* ordered CdS0.75Se0.25 [P-43m], neutral vacant selenium site, supercell size: 32 atoms: HSE06@PBE calculated largest energy gap near the Fermi level 1.994 eV, calculated gap between the highest occupied and lowest unoccupied levels 1.994 eV
* Ca2N [R-3m], (11-20) surface, 7.1 Å film: DFT (PBEsol) ⟨dNN⟩ 2.218 Å, film thickness t from the outermost nuclear positions 5.363 Å, separation of the closest pair of atoms 2.174 Å
* magnesium tin oxide MgSnO2 [Pm], indium-on-tin substitution (site 2 of 3), 1 of 6 replaced: hybrid DFT (HSE06) (remark: doubtful: the run may have ended in a false, metastable or unconverged electronic or spin state) calculated largest energy gap near the Fermi level 1.518 eV, calculated gap between the highest occupied and lowest unoccupied levels 0.000 eV, total magnetic moment per cell 0.000 μB, maximum site-projected spin moment 0.000 μB
* Td-tungsten ditelluride: optB86b-vdW electronic density of states near the Fermi level (within about 0.4 eV) 0.293 states/eV per atom
* MnCu [R-3m], (11-20) surface, 9.0 Å film: DFT (PBE) (remark: not the ground state) ⟨dNN⟩ 2.555 Å, film thickness t from the outermost nuclear positions 8.264 Å, separation of the closest pair of atoms 2.494 Å
* BiNbTe4 [Pmn21], (100) surface, 5.7 Å film: DFT (PBE) IP 4.71 eV
* La-Al compound La3Al11 [C2/m], neutral vacant aluminum site (10-fold site), supercell size: 28 atoms: DFT (r2SCAN) electronic density of states near the Fermi level (within about 0.4 eV) 0.339 states/eV per atom
* ordered Sn0.125Si0.375Ge0.5 [P3m1], bismuth-on-tin substitution, 1 of 4 replaced: DFT-LDA electronic density of states near the Fermi level (within about 0.4 eV) 0.129 states/eV per atom
* TaPtAs2Br2 [Pm], free-standing 2D crystal, thickness of 2 layers: PBE+D3(BJ) (remark: doubtful) E_vac − EF 4.78 eV
* AuSbTe2 [R3m], (11-20) surface, 8.3 Å film: DFT (PBEsol) calculated band gap 0.00 eV
* Mg3Zn2CdTe6 [P31m]: PBE0@PBE calculated smallest direct gap 2.818 eV
* TiW [P21/m], (001) surface, 5.1 Å film: DFT (PBE) (remark: doubtful: it includes the strain energy of another functional's geometry) surface energy γ 2.62 J/m^2
* CO2 (carbon dioxide) [P3121]: PBE0@PBE calculated band gap 9.35 eV
* Cd3SSe2 [P3m1], neutral vacant selenium site (site 4 of 4), vs. pure elements, 36 atoms/cell: WC (remark: doubtful: it includes the strain energy of another functional's geometry) formation energy 2.67 eV
* cobalt tungsten phosphide CoWP [Pnma]: DFT-LDA (remark: doubtful: it includes the strain energy of another functional's geometry) E_form -0.58 eV/atom
* ordered AlAs0.5P0.5 [P3m1], (11-20) facet, 5.9 Å slab: HSE06@PBE calculated smallest direct gap 2.159 eV